DFT results

formula  space group  functional  remark  result  measured
fcc Al  -  LDA  -  density of states within about 0.2 eV of the Fermi level 0.379 states/eV per atom; mean Fermi velocity 14.96 10⁵ m/s; shear modulus (Hill average) 35.19 GPa; Young's modulus (Hill average) 92.74 GPa; elastic constant C11 125.3 GPa; elastic constant C12 64.55 GPa  shear modulus 25 GPa (fcc, 298 K), Young's modulus 70 GPa (thin rod), C11 108.2 GPa (single crystal, 293 K, isothermal), C12 61.3 GPa (cubic, single crystal, 298 K)
ordered Ta₀.₅Nb₀.₅Co₃  Fm-3m  revTPSS  doubtful: the average over energy may be far from the value at the Fermi level itself, and can even change the other way  density of states within about 0.2 eV of the Fermi level 0.820 states/eV per atom  -